formula; symmetry; system; theory; remark; result
β-W; -; Ti_W (14-fold site), 12.5% Ti substitution; DFT (r2SCAN); -; "a-axis lattice constant 5.051 angstrom; average bond length at the dopant site (14 nearest neighbors) 2.934 angstrom; relative variation of the volume per atom -0.144 %"
tetragonal Hf2TaNbN2; #99; -; PBEsol+DMFT; -; "maximum PM-phase persistent d-shell moment 0.104 Bohr magnetons; maximum short-time (τ = 0) d-shell moment 1.702 Bohr magnetons; ratio of the quasiparticle effective mass to the band mass 1.037"
Ta5W5Mo2; C2/m; -; DFT (PBEsol); -; density of states within about 0.4 eV of the Fermi energy 0.562 states/eV per atom
tetragonal Cu2CdGeSe4; -; Pb_Ge, 1-in-8 replacement; hybrid DFT (HSE06); doubtful: it includes the strain energy of another functional's geometry; substitutional energy 0.71 eV
tetragonal HfTiSi; #129; (1 0 1) surface plane, thickness t = 9.9 Å; DFT (r2SCAN); -; "mean NN distance 2.647 angstrom; slab thickness between the outermost nuclei 8.607 angstrom; minimum distance between any two atoms 2.568 angstrom"
tetragonal Sc4Rh3Cu; #123; -; DFT (PBEsol); -; "elastic modulus C33 199.3 GPa; elastic modulus C44 58.00 GPa; VRH Poisson's ratio 0.313; isotropic aggregate V_P 5.474 km/s; polycrystalline transverse sound velocity 2.856 km/s; elastic Debye temperature θ_D 375.2 K"
tetragonal HfRh2Co; #123; neutral Rh_Hf, 32-atom supercell, elemental reference states; rMS-RPBEl; doubtful: it includes the strain energy of another functional's geometry; formation enthalpy 4.07 eV
Fe5CoNi4; P4/mmm; -; PBEsol+DMFT; -; "maximum PM-phase persistent d-shell moment 2.077 Bohr magnetons; maximum short-time (τ = 0) d-shell moment 2.496 Bohr magnetons"
monoclinic Sc8Rh4Co2NiPd; #10; -; DFT (PBEsol); -; "density of states within about 0.4 eV of the Fermi energy 0.579 states/eV per atom; mixing energy relative to Sc4Rh2CoPd and Sc4Rh2CoNi in the R-3m structure 0.009 meV/atom"
monoclinic CrAs2; #12; (1 1 0) surface plane, thickness t = 8.8 Å; v2-sregTM; doubtful; density of states within about 0.2 eV of the Fermi energy 0.841 states/eV per atom
monoclinic CaCoF5; #15; neutral Co_i, simulation box of 28 atoms; hybrid DFT (HSE06); "not the ground state; doubtful: the result may owe much to the strain of another method's geometry"; "calculated widest band gap in the vicinity of the Fermi level 0.861 eV; calculated highest occupied to lowest unoccupied eigenvalue gap 0.071 eV"
tetragonal Rh5Ge7; #107; -; MS0; -; density of states within about 0.4 eV of the Fermi energy 0.395 states/eV per atom
monoclinic Pb3Mg2Sn3S8; #8; -; DFT (PBEsol); -; average volume per atom 22.9 Å^3/atom
Pd8Te; -; (110) film, about 12 Å thick; DFT (PBEsol); -; density of states within about 0.2 eV of the Fermi energy 1.095 states/eV per atom
tetragonal ScPd6Sb; #123; neutral Sb_Sc, simulation box of 32 atoms; DFT (r2SCAN); -; density of states within about 0.4 eV of the Fermi energy 0.404 states/eV per atom
tetragonal ScZrN2; #123; Mo_Sc, 1-in-8 replacement; rMS-RPBEl; -; density of states within about 0.4 eV of the Fermi energy 0.263 states/eV per atom